Simulation summary

hybrid DFT (HSE06) gives Ag on Ti's site in rutile TiO2 (P42/mnm) (net spin 1 μB at charge 0 and 0 μB at charge -1, in a metastable form at charge 0) (remark: the spin is unsure; depends on the cell's size; the host also self-traps holes; such energies were too low in their lab check) a vertical optical ionization energy, hole to the valence band, initial charge state 0 of 1.61 eV.
hybrid DFT (HSE06) predicts that interstitial Co (Co<sub>i</sub>) in sapphire (alumina) (net magnetization 1 μB (q = 0), 0 μB (q = -1)) (remark: one charge is never the lowest (negative U); a lower electronic state was found; such energies were too low in their lab check) has a vertical optical transition energy for electron ionization at q = -1 of 2.79 eV and an E<sub>em</sub> for hole capture at q = -1 (vertical, if radiative) of 5.33 eV.
DFT (r2SCAN) predicts that a Ni-for-Hf substitution (Ni<sub>Hf</sub>) in monoclinic hafnium oxide (net magnetization 2 μB (q = 0), 1 μB (q = -1)) (remark: the spin is unsure; the host also self-traps holes; such energies were too low in their lab check) has a vertical optical ionization energy, hole to the valence band, initial charge state 0 of 1.38 eV.
DD-r²SCAN predicts that a La monovacancy (V<sub>La</sub>) in hexagonal lanthanum oxide (P-3m1, no. 164) (M<sub>tot</sub> = 1 μ_B at q = 0, M<sub>tot</sub> = 0 μ_B at q = -1, metastable state at q = 0) (remark: the same atoms are lower as another defect; the host also self-traps holes; such values missed their lab check) has a vertical optical ionization energy, hole to the valence band, initial charge state 0 of 2.47 eV.
DD-r²SCAN gives a Re-for-Si substitution (Re<sub>Si</sub>) in beta-silicon nitride (P6<sub>3</sub>/m, no. 176) (net magnetization 0 μB (q = -3), 1 μB (q = -4)) (remark: one charge is never the lowest (negative U); an unsure charge correction; such values missed their lab check) a vertical optical transition energy for electron ionization at q = -4 of 2.26 eV and an E<sub>em</sub> for hole capture at q = -4 (vertical, if radiative) of 4.69 eV.
DD-r²SCAN gives a vacancy of Si in zinc-blende SiGe (F-43m) (an ordered alloy, net spin 2 μB at charge -2 and 1 μB at charge -3) (remark: the spin is unsure; such values missed their lab check) a vertical optical transition energy for electron ionization at q = -3 of 0.14 eV and an E<sub>em</sub> for hole capture at q = -3 (vertical, if radiative) of 0.95 eV.
HISS gives interstitial Ru (Ru<sub>i</sub>) in gallium nitride (M<sub>tot</sub> = 1 μ_B at q = +1, M<sub>tot</sub> = 0 μ_B at q = 0, metastable state at q = 0) (remark: one charge is never the lowest (negative U); a lower electronic state was found; such values missed their lab check) a vertical optical transition energy for electron ionization at q = 0 of 1.63 eV and an E<sub>em</sub> for hole capture at q = 0 (vertical, if radiative) of 2.43 eV.
DD-r²SCAN predicts that Mg on Hf's site in HfZrO4 (Pc) (net spin 1 μB at charge +1 and 0 μB at charge 0, in a metastable form at charge 0) (remark: the same atoms are lower as another defect; the host also self-traps holes; such values missed their lab check) has a vertical optical ionization energy, hole to the valence band, initial charge state +1 of 2.79 eV.
HISS gives interstitial K (K<sub>i</sub>) in alpha-quartz silica (M<sub>tot</sub> = 1 μ_B at q = 0, M<sub>tot</sub> = 0 μ_B at q = -1, metastable state at q = -1) (remark: one charge is never the lowest (negative U); such values missed their lab check) a vertical optical transition energy for electron ionization at q = -1 of 5.28 eV and an E<sub>em</sub> for hole capture at q = -1 (vertical, if radiative) of 3.70 eV.
DD-r²SCAN predicts that a N-for-O substitution (N<sub>O</sub>) in beta-gallium oxide (C2/m, no. 12) (at the O site with 3 Ga neighbors (average distance 1.87 Å), spin moment 1 μB in the +2 charge state and 0 μB in the +1 charge state, with the +2 charge state in a metastable structure) (remark: the host also self-traps holes; such values missed their lab check) has a vertical optical ionization energy, hole to the valence band, initial charge state +2 of 2.24 eV.
HISS gives Zn on Ga's site next to a vacancy of O in InGaZnO4 (P2/m) (with its cations ordered, on the O site with 2 Ga + 2 Zn neighbours at a mean 1.99 Å, net spin 1 μB at charge 0 and 0 μB at charge -1) (remark: one charge is never the lowest (negative U); such values missed their lab check) a vertical optical transition energy for electron ionization at q = -1 of 1.85 eV and an E<sub>em</sub> for hole capture at q = -1 (vertical, if radiative) of 2.20 eV.
DFT (r2SCAN) gives a Pd-for-Zn substitution (Pd<sub>Zn</sub>) in zinc oxide (net magnetization 2 μB (q = 0), 1 μB (q = -1)) (remark: one charge would lose its carrier to a band; such energies were too low in their lab check) a vertical optical transition energy for electron ionization at q = -1 of 0.62 eV and an E<sub>em</sub> for hole capture at q = -1 (vertical, if radiative) of 0.64 eV.